Computed values

Formula; Space group; System; Theory; Remark; Result
hcp Co; -; substitutional Sc atom, 1 in every 36 substituted; DFT (PBEsol); -; "average DOS within approximately ±0.4 eV of the Fermi level 1.002 states/eV per atom; spin polarisation near the Fermi level -47.09 %; M_tot per cell 53.92 μB; max. atomic spin moment m_s 1.673 μB"
TiFeO4; I-4m2; Ru substituting for Fe, 1 in 5; r2SCAN+rVV10; doubtful; "average DOS within approximately ±0.4 eV of the Fermi level 0.116 states/eV per atom; spin polarisation near the Fermi level 75.74 %; M_tot per cell 14 μB; max. atomic spin moment m_s 3.466 μB"
InSnSb; R3m; Tl substituting for In (site 1 of 2), 1 in 8; HSE06 hybrid DFT; -; average DOS within approximately ±0.4 eV of the Fermi level 0.359 states/eV per atom
Ga7 Pd1 Y2; P4mm; neutral H interstitial defect, 30-atom supercell; HSE06 hybrid DFT; -; average DOS within approximately ±0.4 eV of the Fermi level 0.229 states/eV per atom
C4 Ta1 Ti3; Pm-3m; -; N12; -; average DOS within approximately ±0.4 eV of the Fermi level 0.264 states/eV per atom
HfTiMo2N2; Pm; neutral Mo-on-Ti antisite, 24-atom cell; HSE06 hybrid DFT; doubtful: the average over energy may be far from the value at the Fermi level itself, and can even change the other way; average DOS within approximately ±0.4 eV of the Fermi level 0.361 states/eV per atom
S8 Sc6 Zr1; Fm-3m; neutral Sc vacancy, 30-atom supercell; HSE06 hybrid DFT; -; average DOS within approximately ±0.4 eV of the Fermi level 0.359 states/eV per atom
As1 Pd4 Sn3 Sr2; P-4m2; neutral Sr interstitial, 30-atom supercell; optPBE-vdW; -; average DOS within approximately ±0.4 eV of the Fermi level 0.494 states/eV per atom